O-vacancy defect in a-InGaZnO4 cooled at 270 K ps⁻¹, model 1 (168 atoms/cell); HISS + transition-state theory with r²SCAN prefactors (remark: a learned potential made the glass; not checked against measurements; corrected for the glass's own relaxation); log10 of the defect diffusivity in cm²/s, charge +2, 100 °C: -24.8; log10 of the defect diffusivity in cm²/s, charge +2, 200 °C: -19.7; log10 of the defect diffusivity in cm²/s, charge +2, 300 °C: -16.4; log10 of the defect diffusivity in cm²/s, charge +2, 400 °C: -14.0
O vacancy in amorphous In–Ga–Zn–O with a cation ratio In:Ga:Zn of 1:1:2, average of all samples; HSE06 + transition-state theory with r²SCAN prefactors (remark: a learned potential made the glass; not checked against measurements); log10 of the defect diffusivity in cm²/s, charge +2, 100 °C: -18.2; log10 of the defect diffusivity in cm²/s, charge +2, 200 °C: -14.7; log10 of the defect diffusivity in cm²/s, charge +2, 300 °C: -12.4; log10 of the defect diffusivity in cm²/s, charge +2, 400 °C: -10.8
oxygen vacancy in amorphous indium–gallium oxide (In:Ga atomic ratio 1:5), model 6 (180 atoms/cell); r²SCAN + transition-state theory (remark: a learned potential made the glass; not checked against measurements; corrected for the glass's own relaxation); log10 of the defect diffusivity in cm²/s, charge +2, 100 °C: -27.3; log10 of the defect diffusivity in cm²/s, charge +2, 200 °C: -21.7; log10 of the defect diffusivity in cm²/s, charge +2, 300 °C: -18.1; log10 of the defect diffusivity in cm²/s, charge +2, 400 °C: -15.6
an O vacancy in amorphous In-Ga oxide (In:Ga = 1:2), 180-atom sample no. 7; HISS + transition-state theory with r²SCAN prefactors (remark: a learned potential made the glass; not checked against measurements); log10 of the defect diffusivity in cm²/s, charge +2, 100 °C: -35.0; log10 of the defect diffusivity in cm²/s, charge +2, 200 °C: -27.6; log10 of the defect diffusivity in cm²/s, charge +2, 300 °C: -22.7; log10 of the defect diffusivity in cm²/s, charge +2, 400 °C: -19.3
H_i defect in amorphous In-Zn oxide, cation ratio In:Zn = 1:5, model 5 (150 atoms/cell); DD-PBE0 + transition-state theory with r²SCAN prefactors (remark: a learned potential made the glass; the activation energy is too high, to judge by measurements); log10 of the defect diffusivity in cm²/s, charge +1, 100 °C: -17.2; log10 of the defect diffusivity in cm²/s, charge +1, 200 °C: -13.7; log10 of the defect diffusivity in cm²/s, charge +1, 300 °C: -11.4; log10 of the defect diffusivity in cm²/s, charge +1, 400 °C: -9.8
H interstitial in 4:1:1 (In:Ga:Zn) amorphous In-Ga-Zn oxide, model 1 (174 atoms/cell); HISS + transition-state theory with r²SCAN prefactors (remark: a learned potential made the glass; the activation energy is too high, to judge by measurements); log10 of the defect diffusivity in cm²/s, charge +1, 100 °C: -24.8; log10 of the defect diffusivity in cm²/s, charge +1, 200 °C: -19.7; log10 of the defect diffusivity in cm²/s, charge +1, 300 °C: -16.3; log10 of the defect diffusivity in cm²/s, charge +1, 400 °C: -14.0
H interstitial in 2:3:1 (In:Ga:Zn) amorphous In-Ga-Zn oxide, model 3 (174 atoms/cell); HSE06 + transition-state theory with r²SCAN prefactors (remark: a learned potential made the glass; the activation energy is too high, to judge by measurements); log10 of the defect diffusivity in cm²/s, charge +1, 100 °C: -16.9; log10 of the defect diffusivity in cm²/s, charge +1, 200 °C: -13.7; log10 of the defect diffusivity in cm²/s, charge +1, 300 °C: -11.6; log10 of the defect diffusivity in cm²/s, charge +1, 400 °C: -10.1
H interstitial in 1:2:1 (In:Ga:Zn) amorphous In-Ga-Zn oxide, average of all samples; DD-PBE0 + transition-state theory with r²SCAN prefactors (remark: a learned potential made the glass; the activation energy is too high, to judge by measurements); log10 of the defect diffusivity in cm²/s, charge +1, 100 °C: -19.1; log10 of the defect diffusivity in cm²/s, charge +1, 200 °C: -15.4; log10 of the defect diffusivity in cm²/s, charge +1, 300 °C: -12.9; log10 of the defect diffusivity in cm²/s, charge +1, 400 °C: -11.2